DFT results

At the r2SCAN with semicore states level, an O atom (bonded to 1 In and 2 Ga at 1.83 to 2.16 Å) in amorphous InGaZnO4 of low density (5.53 g/cm³) (defect-free, quenched sample 4) (remark: such values missed their lab check; a learned potential made the glass) shows a ¹⁷O quadrupolar coupling constant C_Q of 3.86 MHz.
At the r2SCAN with semicore states level, an O atom (bonded to 3 In and 1 Ga at 1.87 to 2.24 Å) in amorphous In-Ga-O with In:Ga = 3:1 (defect-free quenched configuration #2) (remark: such values missed their lab check; a learned potential made the glass) shows a ¹⁷O quadrupolar coupling constant C_Q of -2.54 MHz.
At the HSE06 on r2SCAN geometries level, an O atom (bonded to 3 In and 1 Zn; 2.94 Å from the defect) at interstitial H (charge -1; as a hydroxyl; nearest metals Zn at 2.3 Å, Zn at 2.4 Å, In at 2.5 Å, In at 2.7 Å and In at 3.3 Å) in amorphous In-Ga-Zn-O (In:Ga:Zn = 2:1:2) (remark: such values missed their lab check; a learned potential made the glass; metals trap two of the electrons, and in HSE06 such forms are almost never as stable as charge +1; includes a lasting rearrangement of the glass) shows a ¹⁷O quadrupolar coupling constant C_Q of 1.60 MHz.
At the HSE06 on r2SCAN geometries level, an O atom (of a hydroxyl; neighbours Zn at 2.01 Å (which has 5 O), Zn at 2.04 Å (4 O), Zn at 2.08 Å (5 O); H at 1.007 Å; 1.01 Å from the defect) at interstitial H (charge +1; as a hydroxyl; nearest metals Zn at 2.3 Å, Zn at 2.3 Å, Zn at 2.5 Å, In at 2.6 Å and In at 2.7 Å) in amorphous In-Ga-Zn-O (In:Ga:Zn = 3:1:2) (remark: such values missed their lab check; a learned potential made the glass) shows a ¹⁷O quadrupolar coupling constant C_Q of -3.68 MHz and an asymmetry ηQ of the quadrupole coupling tensor of 0.88.
At the DFT (r2SCAN) level, an O atom (bonded to 3 Ga; 3.96 Å from the defect) at interstitial H (charge -1; as H on metal; nearest metals In at 1.8 Å, In at 2.6 Å, In at 3.2 Å, In at 3.4 Å and Ga at 3.4 Å) in amorphous In-Ga-Zn-O (In:Ga:Zn = 1:2:1) (remark: such values missed their lab check; a learned potential made the glass; usually not the lowest form at this charge; the sign means little, as η is near 1) shows a ¹⁷O quadrupolar coupling constant C_Q of -4.94 MHz and an asymmetry ηQ of the quadrupole coupling tensor of 0.94.
At the LAK on r2SCAN geometries level, an O atom (bonded to 3 In; 3.04 Å from the defect) at interstitial H (charge -1; as H on metal; nearest metals Ga at 1.8 Å, In at 2.0 Å, Zn at 2.5 Å, In at 3.1 Å and Ga at 3.2 Å) in amorphous In-Ga-Zn-O (In:Ga:Zn = 2:1:1) (remark: such values missed their lab check; a learned potential made the glass; usually not the lowest form at this charge) shows a ¹⁷O quadrupolar coupling constant C_Q of 4.97 MHz.
At the LAK on r2SCAN geometries level, an O atom (bonded to 2 In and 2 Zn at 2.02 to 2.24 Å) in amorphous In-Ga-Zn-O (In:Ga:Zn = 4:2:3) (defect-free quenched configuration #4) (remark: such values missed their lab check; a learned potential made the glass; the sign means little, as η is near 1) shows a ¹⁷O quadrupolar coupling constant C_Q of -2.49 MHz.